DFT results

RPBE//rev-vdW-DF2 run on the reaction N2H4* → 2 NH2* on Ru(0001) precovered with 1.3 cod per nm², 1.59 nm² cell, cod: 1,5-cyclooctadiene (remark: any barrier to entering the layer is left out) finished: transition-state energy relative to the gas-phase reactant = -0.14 eV